Computed values

Task: estimate the ωB97M-V//r2SCAN+rVV10 with a CCSD(T) cluster correction result for the reaction O-H* + O-SiCl3* → (O)2SiCl2* + HCl (later ligand exchange; following O-H* + SiCl4 → O-SiCl3* + HCl; the grafted Si is bonded to one O of the surface) on OH-terminated amorphous SiO2 (4.1 OH/nm²) (cell cross-section 1.45 nm² parallel to the surface) (remark: r2SCAN+rVV10 missed its lab check on barriers; one patch of a glass that a learned potential made).
Answer: activation barrier 1.32 eV and reverse barrier (from the adsorbed products) 1.27 eV

Task: estimate the HSE06-D3(BJ)//r2SCAN+rVV10 result for the etch step (*Si)SiCl3 → *SiCl + SiCl2(g) (SiCl2 leaving; once the site has reacted with 2 HCl) on Si0.5Ge0.5(100)(2×1) with one Cl per dimer atom (simulation cell with a 1.22 nm² cross-section parallel to the surface) (remark: r2SCAN+rVV10 missed its lab check on barriers; includes the strain of a crowded layer; one random arrangement of the alloy).
Answer: activation barrier 1.63 eV and reverse barrier (from the adsorbed products) 0.51 eV

Q: What does rev-vdW-DF2//r2SCAN+rVV10 give for the reaction SiH3Me → SiH2Me* + H* (opening one of the surface's Si-Si bonds; SiH3Me = methylsilane) on Si(110):H with one Si–H bond per top-layer atom (cell footprint 1.25 nm²) (remark: r2SCAN+rVV10 missed its lab check on barriers)?
A: The activation barrier (from the adsorbed state) is 2.48 eV and the transition-state energy (relative to the separated reactants) is 2.27 eV.

Task: estimate the r2SCAN+rVV10 result for the etch step (*N)2(*NH)Si(OH) + HF(g) + H2O(g) → (*N)2SiF(OH)···*NH2 + H2O(g) (HF adding across the Si-N back bond (to *NH), with H2O as the proton's relay) on NH2/NH-terminated β-Si3N4(0001) (6.0 NH2/nm², 6.0 NH/nm²) (computational cell spanning 1.50 nm² in the surface plane) (remark: this method missed its lab check on barriers).
Answer: activation barrier (from the adsorbed state) 1.30 eV, transition-state energy (relative to the separated reactants) -0.03 eV and reverse barrier (from an intermediate) 0.79 eV

Q: What does RPBE//r2SCAN+rVV10 give for the reaction C6H6N* + H2O → aniline + OH* at a full inhibitor layer of aniline (bound by aniline → C6H6N* + ½ H2; 1.9 per nm²) on Ru(0001) (clean surface) (cell footprint 1.57 nm²) (remark: r2SCAN+rVV10 missed its lab check on layers' densities and losses)?
A: The activation barrier (from the adsorbed state) is 0.08 eV, the transition-state energy (relative to the separated reactants) is -0.05 eV, the reaction energy (from the separated reactants to the adsorbed products) is -0.11 eV, the reaction energy (from the separated reactants to the separated products) is 0.23 eV, the reaction energy (from the separated reactants to the separated products, with the surface annealed) is 0.15 eV and the desorption energy of the gaseous product is 0.33 eV.

Task: estimate the HSE06-D3(BJ)//r2SCAN+rVV10 result for the reaction AsH3(g) + CH3* → AsH2* + CH4(g) (exchange with a surface group; the molecule's H atom bonds to the surface group's C atom, and the rest of the molecule stays on the surface) at a surface In atom on InP (001) (2x4 mixed-dimer reconstruction, otherwise clean) (adjacent P-H group, surface supercell of 2.77 nm²) (remark: not checked against measurements).
Answer: activation barrier (from the adsorbed state) 1.28 eV, transition-state energy (relative to the separated reactants) 0.86 eV, reverse barrier (from the adsorbed products) 2.26 eV and overall barrier (largest rise from any state to a later one, desorption included) 1.28 eV

Task: estimate the rev-vdW-DF2//r2SCAN+rVV10 result for the reaction SiH4(g) → SiH3* + H* (dissociative adsorption; SiH3 goes to the C atom and H to the Si atom) at an atom of a step's edge and a top atom bonded to it (bare C and bare Si) on otherwise H-terminated 4H-SiC(0001) with bilayer steps (cell cross-section 2.62 nm² parallel to the surface) (remark: r2SCAN+rVV10 missed its lab check on barriers).
Answer: activation barrier (from the adsorbed state) 0.19 eV, transition-state energy (relative to the separated reactants) -0.22 eV and reverse barrier 2.27 eV

Q: What does r2SCAN+rVV10 give for the etch step *MoOF + *F → MoOF2(g) (the Mo is an adatom, and takes F from the terrace) on F-covered Mo(110) (0.9 F atoms per nm² on the terrace) (simulation cell with a 1.12 nm² cross-section parallel to the surface) (remark: not checked against measurements)?
A: The activation barrier is 0.89 eV and the reverse barrier (from the adsorbed products) is 0.36 eV.

Q: What does rev-vdW-DF2//r2SCAN+rVV10 give for the reaction Hf(NMe2)4 → C8H23HfN4* + H* (by C-H scission; Hf(NMe2)4 = tetrakis(dimethylamido)hafnium) on bare W(110) (1.13 nm² cell) (remark: r2SCAN+rVV10 missed its lab check on barriers)?
A: The activation barrier (from the adsorbed state) is 0.37 eV and the transition-state energy (relative to the separated reactants) is -3.04 eV.

Task: estimate the r2SCAN+rVV10 result for the etch step Cl2(g) → Cl (on 1 Ga and 1 N) + Cl (on 1 Ga) (Cl2 breaking its Cl-Cl bond) on clean GaN(10-10) slab (simulation cell with a 0.99 nm² cross-section parallel to the surface) (remark: not checked against measurements; no saddle was found; the barrier from the intact adsorbed state is unknown).
Answer: activation barrier (from the start of the path) 0.00 eV

Q: What does HSE06-D3(BJ)//r2SCAN+rVV10 give for the reaction OH* + BuNH2 → C4H10N* + H2O (BuNH2 = butylamine) on a-Al2O3 with a surface OH coverage of 7.2 per nm² (cell footprint 1.11 nm²) (remark: r2SCAN+rVV10 missed its lab check on barriers; one patch of a glass that a learned potential made; the slab has a lower form)?
A: The activation barrier (from the adsorbed state) is 1.69 eV and the transition-state energy (relative to the separated reactants) is 0.00 eV.

Q: What does r2SCAN+rVV10 give for the reaction O-H* + MoOF4 → O-MoOF3* + HF on amorphous HfO2 with 6.7 OH per nm² (1.19 nm² cell) (remark: this method missed its lab check on barriers; includes a rearrangement of the surface; one patch of a glass that a learned potential made; the adsorbed molecule has a nearly broken bond; the products lie above the transition state; the saddle covers only part of the step)?
A: The activation barrier (from the adsorbed state) is 0.85 eV.

Task: estimate the rev-vdW-DF2//r2SCAN+rVV10 result for the reaction Hf(MeCp)2Me2 → Hf(MeCp)Me2* + MeCp* (Hf(MeCp)2Me2 = dimethylbis(methylcyclopentadienyl)hafnium) on Pt(111) (clean surface) (cell footprint 1.07 nm²) (remark: r2SCAN+rVV10 missed its lab check on barriers; a higher saddle may lie on the way; a lower, reacted state exists; crowded by its periodic images; its electronic state is in doubt; the saddle may be that of another motion).
Answer: activation barrier (from the adsorbed state) 0.11 eV